Simulation summary

formula, symmetry, functional, result
Mg4RuIrSi2, P-6m2, r2SCAN meta-GGA, nearest neighbours (Ir–Si) 2.39 Å; nearest neighbours (Ru–Si) 2.39 Å; nearest neighbours (Mg–Ir) 2.82 Å; nearest neighbours (Mg–Ru) 2.82 Å
BaPtBi, "Imma, orthorhombic", r2SCAN+rVV10, nearest neighbours (Pt–Bi) 2.75 Å; nearest neighbours (Pt–Pt) 2.75 Å; nearest neighbours (Ba–Pt) 3.30 Å
YCuSi, "P6_3/mmc, hexagonal", r2SCAN meta-GGA, nearest neighbours (Cu–Si) 2.37 Å; nearest neighbours (Y–Cu) 3.05 Å
LaPuZn2As2O2, P4mm, r2SCAN meta-GGA, nearest neighbours (Pu–O) 2.33 Å; nearest neighbours (La–O) 2.38 Å; nearest neighbours (Zn–As) 2.55 Å
Ti4AuC2Bi, P-6m2, r2SCAN meta-GGA, nearest neighbours (Ti–C) 2.14 Å; nearest neighbours (Ti–Au) 2.86 Å; nearest neighbours (Ti–Bi) 3.00 Å
Sc3Si5, P-62m, r2SCAN meta-GGA, nearest neighbours (Si–Si) 2.40 Å; nearest neighbours (Sc–Si) 2.80 Å
Ti5O, "C2/c, monoclinic", r2SCAN meta-GGA, nearest neighbours (Ti–O) 2.06 Å
VFePt3, "C2/c, monoclinic", r2SCAN meta-GGA, nearest neighbours (V–Pt) 2.66 Å; nearest neighbours (Fe–Pt) 2.67 Å; nearest neighbours (Pt–Pt) 2.69 Å
K2NaCeCl6, P21/c, r2SCAN+U, nearest neighbours (Ce–Cl) 2.76 Å; nearest neighbours (Na–Cl) 2.79 Å; nearest neighbours (K–Cl) 3.14 Å
Cu2Au8Al3, "Cmmm, orthorhombic", r2SCAN meta-GGA, nearest neighbours (Au–Al) 2.60 Å; nearest neighbours (Cu–Au) 2.62 Å
Cu3TaNbO8, "P1, triclinic", r2SCAN+U, nearest neighbours (Nb–O) 1.85 Å; nearest neighbours (Ta–O) 1.86 Å; nearest neighbours (Cu–O) 1.92 Å
C17H15NO, "P-1, triclinic", r2SCAN+rVV10, nearest neighbours (H–N) 1.03 Å; nearest neighbours (C–H) 1.08 Å; nearest neighbours (C–O) 1.23 Å; nearest neighbours (C–C) 1.35 Å
ordered Mg1.5Zn3.5Cu, "R-3m, rhombohedral", r2SCAN meta-GGA, nearest neighbours (Cu–Zn) 2.49 Å; nearest neighbours (Zn–Zn) 2.52 Å; nearest neighbours (Mg–Cu) 2.92 Å; nearest neighbours (Mg–Zn) 2.97 Å
Hf2SnC, R3m, r2SCAN meta-GGA, nearest neighbours (Hf–C) 2.27 Å; nearest neighbours (Hf–Sn) 3.07 Å
Ba2Pt4ZnAs3, "P-4m2, tetragonal", r2SCAN meta-GGA, nearest neighbours (Pt–As) 2.55 Å; nearest neighbours (Pt–Zn) 2.55 Å; nearest neighbours (Ba–Zn) 3.38 Å
YMg2Au4Al, "R-3m, rhombohedral", r2SCAN meta-GGA, nearest neighbours (Au–Al) 2.68 Å; nearest neighbours (Mg–Au) 2.73 Å; nearest neighbours (Y–Au) 3.05 Å
YMg2AgAu4, "R-3m, rhombohedral", r2SCAN meta-GGA, nearest neighbours (Mg–Au) 2.75 Å; nearest neighbours (Ag–Au) 2.79 Å; nearest neighbours (Y–Au) 3.02 Å
Ba8RhAs3Br4, "R-3m, rhombohedral", r2SCAN+rVV10, nearest neighbours (Ba–Rh) 3.12 Å; nearest neighbours (Ba–As) 3.21 Å; nearest neighbours (Ba–Br) 3.47 Å
Y3CO2, "Immm, orthorhombic", r2SCAN meta-GGA, nearest neighbours (Y–C) 2.43 Å; nearest neighbours (Y–O) 2.44 Å
LiCuPtO4, Imma, r2SCAN meta-GGA, nearest neighbours (Cu–O) 1.99 Å; nearest neighbours (Li–O) 2.00 Å; nearest neighbours (Pt–O) 2.01 Å
Ba3Al2PuO8, "P-3m1, trigonal", r2SCAN+U, nearest neighbours (Al–O) 1.71 Å; nearest neighbours (Pu–O) 2.23 Å; nearest neighbours (Ba–O) 2.37 Å
K2TiP2, "Ibam, orthorhombic", r2SCAN+rVV10, nearest neighbours (Ti–P) 2.38 Å; nearest neighbours (K–P) 3.25 Å
PdPtIn2, "Fm-3m, cubic", r2SCAN meta-GGA, nearest neighbours (Pd–In) 2.84 Å; nearest neighbours (Pt–In) 2.84 Å
CsPBr3, "P-1, triclinic", r2SCAN+rVV10, nearest neighbours (P–Br) 2.26 Å; nearest neighbours (Br–Br) 3.35 Å; nearest neighbours (Cs–Br) 3.49 Å